[r²SCAN] Ba₃TcO₆ (010) [C2/m], 6.0 Å film (remark: doubtful: the average over energy may be far from the value at the Fermi level itself, and can even change the other way): density of states within about 0.2 eV of the Fermi level = 0.525 states/eV per atom
[SevenNet-l3i5 (machine-learned potential)] Sr₂TaN₃ (001) [C2/c], 6.2 Å film: surface energy = 0.81 J/m2
[MVS] barium titanate (BaTiO₃) [C222₁], Co(Ti) (site 1 of 2), 1 in 6 (remark: doubtful: the moment doesn't fit the electron count, so bands are partly filled on this k-mesh): net spin moment of the cell = 1.509 μB, largest spin moment on one atom = 1.592 μB
[v2-sregTM] Hf3Se2Te4 [P3m1], neutral Se vacancy (site 1 of 2), 36-atom cell (remark: doubtful): density of states within about 0.4 eV of the Fermi level = 0.307 states/eV per atom
[LDA] CdSbO₂Cl (010) [P2₁/m], 10.0 Å film: ionization energy = 6.04 eV
[PBEsol] VPt₈ [I4/mmm], Ti(Pt) (next to 10 Pt and 2 V), 1 in 24: density of states within about 0.4 eV of the Fermi level = 0.939 states/eV per atom, spin polarisation near the Fermi level = 4.50 %, net spin moment of the cell = 0.585 μB, largest spin moment on one atom = 0.286 μB
[HSE06] TaNbSn₄ [I4/mcm], As(Sn), 1 in 16: substitution energy = -0.36 eV
[DD-r2SCANH] SnGeO₄ [C2/m], neutral V(O) (next to 1 Ge and 2 Sn), 36-atom cell: computed widest gap near the Fermi level = 4.147 eV, computed gap between filled and empty levels = 4.147 eV
[r²SCAN] BaSrGe₃ (001) [Cmcm], 10.5 Å film: surface energy = 0.52 J/m2
[HSE06] dicalcium plumbide (Ca₂Pb) [Pnma], neutral V(Ca) (4-fold site), 24-atom cell: computed gap between filled and empty levels = 0.000 eV
[MACE-MPA-0 (machine-learned potential)] Hg4SeS3 [Cm]: volume = 28.1 Å³/atom
[PBEsol] TaVPd₆ [P4/mmm], Ti(V), 1 in 4 (remark: doubtful: the average over energy may be far from the value at the Fermi level itself, and can even change the other way): spin polarisation near the Fermi level = 66.90 %
[MS1] Zr₃Fe [Cmcm], Ru(Fe), 1 in 6: density of states within about 0.4 eV of the Fermi level = 1.204 states/eV per atom
[PBEsol] Bi₂Se₃O₁₀ [C2/c], Ni(Se) (3-fold site), 1 in 6: substitution energy = 3.26 eV
[r2SCAN+rVV10] magnesium sesquicarbide (Mg₂C₃) [C2/m], (010)-oriented surface, 11.6 Å film: electron affinity = 2.27 eV
[HSE06] GaAlS₂Se (010) [Cm], 9.3 Å film (remark: doubtful: the cells may differ in a second way, such as a distortion that only some of them made, so their differences needn't come from the stated change): computed band gap = 3.33 eV
[HSEsol] TeSe₂, Bi(Te) in a sheet, 1 in 12: net spin moment of the cell = 1 μB, largest spin moment on one atom = 0.442 μB
[PET-OMAD-S (machine-learned potential)] In₂SeS [P2/m] (remark: without LO-TO splitting): highest zone-center phonon frequency = 296 cm-1
[WC] NaCrSe₂ [P3̄m1], Ni(Cr), 1 in 9: computed gap between filled and empty levels = 0.000 eV
[LAK] Ca₈Sb₅Te [I4̄]: density of states within about 0.4 eV of the Fermi level = 0.457 states/eV per atom
[WC] WAlO4 [Cmmm], (100) surface, 6.3 Å film (remark: doubtful: it includes the strain energy of another functional's geometry): surface energy = 2.05 J/m2
[PBEsol] rhodium trifluoride (RhF₃) [Fd3̄m], O(F), 1 in 24: net spin moment of the cell = 1 μB, largest spin moment on one atom = 0.352 μB
[HSE06] Sc₄Au₃Ge [R3̄m], neutral V(Au) (next to 3 Au, 3 Ge and 8 Sc), 32-atom cell, from the pure elements (remark: doubtful: it includes the strain energy of another functional's geometry): formation energy = 1.59 eV
[PBEsol] MnNi₂Zn [Fm3̄m]: volume = 11.5 Å³/atom
[r²SCAN] Sr₃LaPd₄As₄ [C2/m]: density = 6.684 g/cm³, mean distance to the nearest neighbour = 2.749 Å, lattice constant a = 18.92 Å, lattice constant b = 4.309 Å, lattice constant c = 7.476 Å, β of the conventional cell = 113.3 °
[LDA] MgSnSi₂O₆ [R3], sheet, 2 layers: mean electron effective mass = 1.26 m_e
[PBEsol+DMFT] CaCuPtO4 [Imma], neutral Pt vacancy, 28-atom cell: largest lasting moment of a d shell in the paramagnet = 0.227 μB, largest instantaneous moment of a d shell = 0.801 μB
[PBEsol+DMFT] GeCu₂O₄ [C2/c], Sn(Ge), 1 in 4: largest lasting moment of a d shell in the paramagnet = 0.865 μB, largest instantaneous moment of a d shell = 0.943 μB
[r2SCAN+D3(BJ)-ATM+SOC] CaHg2 [P6/mmm], (11-20) surface, 9.8 Å film: surface energy = 1.02 J/m2
[LDA] magnesium hafnate (MgHfO₃) [R3̄], (101̄1)-oriented surface, 17.5 Å film: electron affinity = 2.91 eV
[PBEsol] YCo₂SiP [I4mm], C(P), 1 in 5: density of states within about 0.4 eV of the Fermi level = 0.691 states/eV per atom, spin polarisation near the Fermi level = 4.76 %, net spin moment of the cell = 1.11 μB, largest spin moment on one atom = 0.164 μB
[MS0] ScIn₃Al₃N₇ [Cm] (remark: doubtful: it includes the strain energy of another functional's geometry): formation energy = -0.82 eV/atom